Task: estimate the r²SCAN result for Zn3BeSe4 (I-42m).
Answer: elastic constant (C11) 99.7 GPa, elastic constant (C12) 53.6 GPa, elastic constant (C13) 53.7 GPa, elastic constant (C33) 98.5 GPa, elastic constant (C44) 46.9 GPa and elastic constant (C66) 47.1 GPa